{"compound": "the reaction Ti(CH3CH(CH3)O)2* → Ti(CH3CH(CH3)O)(CH3C(CH3)O)* + H* on Si/Ti-terminated C54-TiSi2(131) (axes a < b < c)", "method": "rev-vdW-DF2", "remark": "this method puts whole depositions too far uphill", "reaction energy for separately adsorbed reactants and products [eV]": 0.41}
{"compound": "amorphous In-Zn-O with In:Zn = 5:1", "system": "In atom (bonded to 4 O and 1 H; to 5 O without the defect; 2.01 Å from the defect) at an O vacancy with one H 3.4 Å away (charge -1; as H on metal; the missing O was bonded to 3 In and 1 Zn; the metals nearest to the vacant site are In at 1.7 Å, In at 2.0 Å, In at 2.4 Å, In at 2.5 Å and Zn at 3.7 Å)", "method": "LAK on r2SCAN geometries", "remark": "such values missed their lab check, which had only other elements; a learned potential made the glass; the structure isn't a minimum in HSE06; it may ionize in a larger cell; metals trap two of the electrons, and in HSE06 such forms are almost never as stable as charge +1", "C_Q (e²qQ/h) of ¹¹⁵In [MHz]": 124}
{"compound": "clean GaAs(111)A-2×2", "system": "reaction PH2C(CH3)3(g) → PHC(CH3)3* + H* (dissociative adsorption; PHC(CH3)3 goes to the Ga atom and H to the As atom) at two bonded surface atoms (bare Ga and bare As), 1.66 nm² cell", "method": "rev-vdW-DF2//r2SCAN+rVV10", "remark": "not checked against measurements", "reactant adsorption energy (negative if bound) [eV]": -0.76, "reaction energy ΔE, separated reactants → product [eV]": -0.20}
{"compound": "adsorbate-free Nb(110) surface", "system": "ordered monolayer of the phosphonic acid C18H39O3P (R-PO(OH)2 → RPO3H* + ½ H2, R = octadecyl), coverage 5.21 molecules nm⁻², 2 per surface cell", "method": "optB88-vdW on rev-vdW-DF2 geometries", "remark": "not checked against measurements", "ΔE_rxn per molecule (vs uncoated surface + gas, negative if favourable) [eV]": -5.25}
{"compound": "m-WO3(001), clean surface", "system": "etch step HF(g) → F (on 1 W) + H (on 1 O) (HF splitting its H-F bond, starting over W and O), surface area of 1.08 nm² per cell", "method": "r2SCAN+rVV10", "remark": "not checked against measurements", "activation energy from the adsorbed state [eV]": 0.07, "transition-state energy relative to the separated reactants [eV]": -0.79, "overall barrier height, max(Ej − Ei) for state j after state i [eV]": 0.07}
{"compound": "parallel bilayer of CdBr2 midway between AbC AbC and AbC BcA stacking", "system": "atomic planes listed from the bottom, A/B/C for anions and a/b/c for cations", "method": "r2SCAN+rVV10", "remark": "not checked against measurements", "relative energy with respect to AbC AbC stacking [meV per unit cell]": 13.37, "distance from the top atomic plane of the lower layer to the bottom atomic plane of the upper layer [Å]": 3.314}
{"compound": "rock-salt magnesium monoxide", "system": "substitutional aluminum impurity at the magnesium site paired with a substitutional fluorine impurity at the oxygen site, lowest-energy configuration for each charge state", "method": "DD-r2SCAN", "remark": "not checked against measurements", "defect relaxation volume for q = 0 [Å^3]": 9.6, "biaxial strain coefficient of the defect formation energy ((001) plane, tensile positive), lowest value over all orientations, charge state 0 [meV/%]": -205, "upper bound over defect orientations of the formation energy change per unit tensile biaxial strain in the (001) plane, defect charge 0 [meV/%]": -46, "strain sensitivity of the defect formation energy under [110] uniaxial tensile stress, signed minimum over orientations (q = 0) [meV/%]": -127, "strain sensitivity of the defect formation energy under [110] uniaxial tensile stress, signed maximum over orientations (q = 0) [meV/%]": -14}
{"compound": "COOH adsorbed on Mo(321) precovered with 9.0 CO per nm²", "system": "1.11 nm² cell", "method": "rev-vdW-DF2", "remark": "this method missed its lab check on clean surfaces; the layer rearranges into a higher form than its reference, and a lower one may exist; the layer has a lower arrangement that the search missed; the search may have missed a lower arrangement of the layer", "formation energy (gas-phase references: H2O, CH4, H2) [eV]": 0.76, "adsorption energy penalty vs. the clean surface (positive = weaker binding) [eV]": 0.38}
{"compound": "hafnium zirconate", "space_group": "Pc, monoclinic", "system": "substitutional fluorine impurity at the oxygen site paired with a substitutional strontium impurity at the hafnium site, polar orthorhombic phase, alternating Hf/Zr (001) layers, charge state -1, O site coordinated by 2 Hf (2.04–2.13 Å) and 1 Zr (2.17 Å)", "method": "r²SCAN", "remark": "such values missed their lab check, which had only other elements", "Hf 4f initial-state CLS (binding-energy scale, perfect-crystal reference) of one atom at a distance of 2.9 Å from the defect centre [eV]": 0.08, "Zr 3d initial-state CLS (binding-energy scale, perfect-crystal reference) of one atom at a distance of 2.9 Å from the defect centre [eV]": -0.03, "Zr 3d initial-state CLS (binding-energy scale, perfect-crystal reference) of one atom at a distance of 3.4 Å from the defect centre [eV]": -0.34, "Hf 4f initial-state CLS (binding-energy scale, perfect-crystal reference) of one atom at a distance of 3.6 Å from the defect centre [eV]": -0.33}
{"compound": "gaseous Ti(MeCp)I3", "system": "name: triiodo(methylcyclopentadienyl)titanium", "method": "binary-encounter-Bethe (BEB) theory on G0W0 levels//ωB97X-D3(BJ)", "remark": "not checked against measurements", "total cross section for ionization by electron impact at 10 eV [Å²]": 1.01, "total cross section for ionization by electron impact at 12 eV [Å²]": 4.52, "total cross section for ionization by electron impact at 15 eV [Å²]": 9.98, "total cross section for ionization by electron impact at 20 eV [Å²]": 18.0, "total cross section for ionization by electron impact at 30 eV [Å²]": 28.2, "total cross section for ionization by electron impact at 50 eV [Å²]": 34.6}
{"compound": "amorphous In-Ga-Zn oxide (In:Ga:Zn = 4:1:1)", "system": "In atom (bonded to 6 O; 2.68 Å from the defect) at interstitial H (charge +1; as a hydroxyl; nearest metals In at 2.5 Å, In at 2.6 Å, In at 2.6 Å, In at 2.7 Å and Ga at 2.8 Å)", "method": "LAK on r2SCAN geometries", "remark": "such values missed their lab check, which had only other elements; a learned potential made the glass", "C_Q (e²qQ/h) of ¹¹⁵In [MHz]": -106}
{"compound": "amorphous In-Zn oxide (In:Zn = 1:1)", "system": "In atom (bonded to 5 O; to 6 O without the defect; 2.81 Å from the defect) at an O vacancy (charge +2; the missing O was bonded to 2 In and 2 Zn; nearest metals Zn at 2.1 Å, Zn at 2.2 Å, In at 2.3 Å, In at 2.8 Å and In at 3.3 Å)", "method": "HSE06 on r2SCAN geometries", "remark": "such values missed their lab check, which had only other elements; a learned potential made the glass", "C_Q (e²qQ/h) of ¹¹⁵In [MHz]": 198}